{"formula": "Gd3ScC", "sg": "Pm-3m", "xc": "r2SCAN", "density of states within about 0.2 eV of the Fermi energy [states/eV per atom]": 1.072, "DOS spin polarization near EF [%]": 36.56, "Hill-averaged shear modulus GH [GPa]": 32.03, "Hill Young's modulus EH [GPa]": 82.23, "elastic modulus C11 [GPa]": 114.2, "elastic modulus C12 [GPa]": 37.88}
{"formula": "PbSi3", "sg": "P-6m2", "xc": "HSE06", "density of states within about 0.2 eV of the Fermi energy [states/eV per atom]": 0.123}
{"formula": "Ti2Cu4Ni2B", "sg": "I4/mmm", "xc": "HSE06", "density of states within about 0.2 eV of the Fermi energy [states/eV per atom]": 0.711}
{"formula": "MgNiPtZn", "sg": "F-43m", "case": "on the lattice of MgIrPtZn", "xc": "rMS-RPBEl", "remark": "doubtful: the cells may be in different spin or electronic states, so their differences needn't come from the stated change", "density of states within about 0.2 eV of the Fermi energy [states/eV per atom]": 0.354, "mean Fermi velocity ⟨vF⟩ [10⁵ m/s]": 6.504}
{"formula": "LaHf2Al4", "sg": "I4/mmm", "xc": "HSE06", "density of states within about 0.2 eV of the Fermi energy [states/eV per atom]": 0.549, "elastic modulus C11 [GPa]": 168.2, "elastic modulus C12 [GPa]": 64.25, "elastic modulus C13 [GPa]": 52.94, "elastic modulus C33 [GPa]": 154.2, "elastic modulus C44 [GPa]": -14.66}
{"formula": "ZrRhPdPt", "sg": "Pmmm", "xc": "r2SCAN+SOC", "density of states within about 0.2 eV of the Fermi energy [states/eV per atom]": 0.743, "mean Fermi velocity ⟨vF⟩ [10⁵ m/s]": 3.350}
{"formula": "CoPt4", "sg": "I4/m", "xc": "LDA", "density of states within about 0.2 eV of the Fermi energy [states/eV per atom]": 1.459, "DOS spin polarization near EF [%]": -17.94, "maximum site-projected spin moment [μ_B]": 1.896}
{"formula": "Ta2NbSi", "sg": "Ama2", "case": "(010)-plane biaxial strain: -0.5%", "xc": "r2SCAN", "density of states within about 0.2 eV of the Fermi energy [states/eV per atom]": 1.040, "strain energy per atom [meV/atom]": 0.874, "direction-averaged in-plane stress σip (positive for tension) [GPa]": -1.525}
{"formula": "VC", "sg": "Cmcm", "case": "using the VB cell parameters", "xc": "PBEsol", "density of states within about 0.2 eV of the Fermi energy [states/eV per atom]": 0.759, "mean Fermi velocity ⟨vF⟩ [10⁵ m/s]": 3.706}
{"formula": "Nb3Mo2Ru", "sg": "P4/mmm", "case": "using the V3Mo2Ru cell parameters", "xc": "MS0", "density of states within about 0.2 eV of the Fermi energy [states/eV per atom]": 0.530}
{"formula": "Cu2Ga3", "sg": "P-3m1", "case": "+2.25% uniaxial strain parallel to [0001]", "xc": "LDA (VWN)", "density of states within about 0.2 eV of the Fermi energy [states/eV per atom]": 0.360}
{"formula": "Y3SbTe2", "sg": "Immm", "xc": "r2SCAN+D3(BJ)", "density of states within about 0.2 eV of the Fermi energy [states/eV per atom]": 0.459}
{"formula": "Lu2In", "sg": "P63/mmc", "case": "using the Y2In cell parameters", "xc": "PBEsol+U", "density of states within about 0.2 eV of the Fermi energy [states/eV per atom]": 1.141}
{"formula": "VSeTe", "sg": "P3m1", "xc": "rVV10", "density of states within about 0.2 eV of the Fermi energy [states/eV per atom]": 0.838, "mean Fermi velocity ⟨vF⟩ [10⁵ m/s]": 1.634, "DOS spin polarization near EF [%]": 70.46, "maximum site-projected spin moment [μ_B]": 1.194}
{"formula": "PbSiGe2", "sg": "Pmm2", "case": "using the SnSiGe2 cell parameters", "xc": "LDA", "density of states within about 0.2 eV of the Fermi energy [states/eV per atom]": 0.059}
{"formula": "Nb2SiP", "sg": "P4mm", "xc": "rVV10", "density of states within about 0.2 eV of the Fermi energy [states/eV per atom]": 0.521, "mean Fermi velocity ⟨vF⟩ [10⁵ m/s]": 4.075}